Formula & System & Theory & Remark & Result \\
\hline
hydroxylated α-Al₂O₃(0001) termination with 15.3 μ-OH/nm² & C atom (in C4H10AlO4; bonded to 2 O and 2 C) of the adsorbed product of the step O-AlMe(OiPr)* + O3 → O-AlMe(OCMe2-OOOH)* (earlier: AlMe2(OiPr) monomer binds at O-H and loses Me as CH4), adsorbate coverage of 0.73 per nm² & HSE06 ΔSCF on r²SCAN+rVV10 geometries & not checked against measurements; the product may have lower forms & carbon 1s core-electron binding energy shift (ΔCEBE) relative to C bonded to H, O and 2 C in gaseous (CH3)2AlOCH(CH3)2 0.09 eV \\
clean (1̄11) face of ZrO₂ in the monoclinic phase & C atom (bonded to 3 H and C; one of 2 alike) of intact adsorbed AlMe2(OiPr), adsorbate coverage of 0.75 per nm² & r²SCAN ΔSCF on r²SCAN+rVV10 geometries & not checked against measurements & C 1s BE shift from gas-phase Al(CH3)2(OiPr) (reference atom: C bonded to 3 H and C) -0.54 eV; initial-state part of the C 1s shift (relative to C bonded to 3 H and C in gaseous AlMe2(OiPr)) 0.58 eV; final-state part of the C 1s core-level shift relative to C bonded to 3 H and C in gas-phase AlMe2(OiPr) -1.12 eV \\
(101)-oriented α-cristobalite SiO₂ with a single-silanol surface concentration of 4.9 × 10¹⁴ cm⁻² & C atom (in C8H21HfN2; bonded to 2 H, N and C; C-N 1.45 Å, C-C 1.53 Å) of the adsorbed product of the step O-Hf(NEt2)3* → O-HfH(NEt2)2* + EtN=CHMe (earlier: Hf(NEt2)4 binds at O-H and loses NEt2 as HNEt2), adsorbate coverage of 0.61 per nm² & HSE06 ΔSCF on r²SCAN+rVV10 geometries & not checked against measurements; the product may have lower forms & core-level C 1s binding-energy shift (relative to C bonded to 2 H, N and C in gaseous Hf(NEt2)4, a mean over 8 such atoms) 0.53 eV \\
am-HfO₂ with a surface F concentration of 6.7 at./nm² & C atom (bonded to 2 H, C and Zn) of intact adsorbed ZnEt2, adsorbate coverage of 0.84 per nm² & PBEsol ΔSCF on r²SCAN+rVV10 geometries & not checked against measurements; one small patch, and a learned potential made the glass; the surface is metastable, as it has a lower form; a bond of the surface opens & ΔEB(C 1s) vs. C bonded to 2 H, C and Zn in the free ZnEt2 molecule -0.30 eV \\